{"formula": "Ta4Ru", "sg": "I4/m", "xc": "HSE", "lowest optical phonon at the zone centre (negative if imaginary) [cm⁻¹]": 133.1}
{"formula": "Ni2In3", "sg": "P-3m1", "xc": "WC", "density of states within about 0.2 eV of the Fermi level [states/eV per atom]": 0.340}
{"formula": "C12H11Cl3CoN6", "sg": "P-1", "case": "under 2 GPa", "xc": "rVV10", "calculated band gap [eV]": 1.13}
{"formula": "Nb5Al3C", "sg": "P63/mcm", "xc": "r²SCAN", "density [g/cm³]": 6.563, "mean distance to the nearest neighbour [Å]": 2.492, "lattice constant a [Å]": 7.832, "lattice constant c [Å]": 5.310, "mean distance from the Nb site to its first shell of neighbours [Å]": 2.576}
{"formula": "bcc Fe", "sg": "Im-3m", "case": "-1.6% uniaxial strain along [111]", "xc": "PBEsol+DMFT", "largest lasting moment of a d shell in the paramagnet [μB]": 1.606, "largest instantaneous moment of a d shell [μB]": 2.256}
{"formula": "Ta2Co2Ag", "sg": "P4/mbm", "xc": "r2SCAN+rVV10", "density of states within about 0.2 eV of the Fermi level [states/eV per atom]": 0.682}
{"formula": "Ga4BPAs4", "sg": "Imm2", "case": "biaxially strained by +1% in the (100) plane", "xc": "GGA-PBEsol", "remark": "doubtful: the gap is so narrow that the bands may be crossed or inverted", "calculated smallest direct gap [eV]": 0.136}
{"formula": "Ag2MgC2O6", "sg": "R-3", "case": "at the lattice parameters of Na2MgC2O6", "xc": "GGA-PBEsol", "calculated band gap [eV]": 1.36}
{"formula": "Pd8Sn3", "sg": "C2/m", "case": "under uniaxial strain of +3% in the [100] direction", "xc": "r2SCAN+D3(BJ)-ATM", "remark": "doubtful: the average over energy may be far from the value at the Fermi level itself, and can even change the other way", "density of states within about 0.4 eV of the Fermi level [states/eV per atom]": 0.411}
{"formula": "VMo3S7Se", "sg": "P3m1", "case": "at the lattice parameters of TaMo3S7Se", "xc": "DFT-LDA", "net moment [μB per atom]": 0.05}
{"formula": "V4TaC5", "sg": "I4/m", "xc": "HSE", "calculated band gap [eV]": 0.00}
{"formula": "Mg4Zn3O7", "sg": "R-3m", "case": "biaxially strained by -2% in the (0001) plane", "xc": "r²SCAN", "strain normal to the (0001) plane [%]": 1.102}
{"formula": "Nb2Sn2S7Se", "sg": "P3m1", "xc": "rVV10", "lowest optical phonon at the zone centre (negative if imaginary) [cm⁻¹]": 19.75}
{"formula": "Nb7Ge", "sg": "I4/mmm", "xc": "PET-OMat-S (machine-learned potential)", "shear modulus (Hill average) [GPa]": 30.69, "Young's modulus (Hill average) [GPa]": 86.41, "elastic constant C11 [GPa]": 204.9, "elastic constant C12 [GPa]": 134.0, "elastic constant C13 [GPa]": 134.7, "elastic constant C33 [GPa]": 189.8}
{"formula": "AlGaTe3", "sg": "Pmm2", "xc": "PET-OMAD-S (machine-learned potential)", "bulk modulus [GPa]": 27}
{"formula": "NaLa2Se3", "sg": "P-3m1", "xc": "vdW-DF3-opt2", "density of states within about 0.2 eV of the Fermi level [states/eV per atom]": 0.308}
{"formula": "Sn3Ge5Si6", "sg": "Cm", "xc": "GGA-PBEsol", "volume [Å³ per atom]": 23.5}
{"formula": "Au3PTe2S2", "sg": "Pc", "case": "at the lattice parameters of Ag3PTe2S2", "xc": "HSE", "calculated band gap [eV]": 1.10}
{"formula": "moissanite-6H (SiC)", "xc": "GGA-PBEsol", "shear modulus (Hill average) [GPa]": 186.1, "Young's modulus (Hill average) [GPa]": 436.4, "elastic constant C11 [GPa]": 494.2, "elastic constant C12 [GPa]": 115.2, "elastic constant C13 [GPa]": 58.74, "expt.": "shear modulus = 183 GPa (α (mainly 6H), ceramic, pressureless sintered with B, residual graphite, density 3.163 g/cm3, ultrasonic wave speeds), Young's modulus = 410 GPa (α (mainly 6H), ceramic, 99.3% dense, sintered with 3700 ppm B, minor graphite), C11 = 500 GPa (6H, 300 K, ultrasonic resonance), C12 = 92 GPa (6H, single crystal, 298 K, mixed polytype specimen, predominantly 6H), C13 = 52 GPa (6H)"}
{"formula": "Ca3BiClBr2", "sg": "P4/mmm", "xc": "HSE", "volume [Å³ per atom]": 32.9}
{"formula": "Ga8P4As3Sb", "sg": "P3m1", "xc": "optPBE-vdW", "energy of formation [eV per atom]": -0.31}
{"formula": "AgAlSe2", "sg": "Amm2", "xc": "GGA-PBEsol", "reflectance at 589 nm [%]": 26.43, "refractive index at 589 nm": 3.029, "extinction coefficient at 589 nm": 0.486, "refractive index at 193 nm": 1.854, "extinction coefficient at 193 nm": 2.092, "expt.": "AgAlSe2 (chalcopyrite, I-42d): refractive index = 2.47"}
{"formula": "NaMgScI6", "sg": "P312", "xc": "GGA-PBEsol", "calculated smallest direct gap [eV]": 2.216}
{"formula": "ZrAuIn", "sg": "P-43m", "xc": "SCAN", "remark": "doubtful: it includes the strain energy of another functional's geometry", "energy of formation [eV per atom]": -0.50}